Q: What does RPBE on r2SCAN geometries give for an indium-for-titanium substitution (InTi) in TiN (titanium nitride) in Fm3̄m, #225 (remark: not checked against measurements)?
A: The heat of solution of indium (references: bulk In and bulk Ti) is 5.97 eV.

Q: What does r2SCAN+rVV10 on rescaled r2SCAN geometries give for boron at an interstitial site (Bᵢ) in HfC (hafnium carbide) in Fm3̄m, #225 (energetically preferred site, B with 3 C and 1 Hf neighbors, B₂H₆ as the B source, H₂ released) (remark: not checked against measurements)?
A: The E_sol (no ZPE) is 3.01 eV and the ZPE-corrected solution energy (ZPE from r2SCAN) is 2.69 eV.

Q: What does PBEsol on r2SCAN geometries give for interstitial V in amorphous TaC (initial guess: largest voids, structure relaxed, mean across sites) (remark: not checked against measurements; a learned potential made the glass; an estimate, as the glass settled further at some sites; the glass settled further at some sites)?
A: The insertion energy relative to bulk V is -1.58 eV.

Q: What does RPBE on r2SCAN geometries give for Na on Ti's site in Ti2CN in I41/amd (an ordered alloy) (remark: not checked against measurements)?
A: The heat of solution of sodium (references: bulk Na and bulk Ti) is 4.83 eV.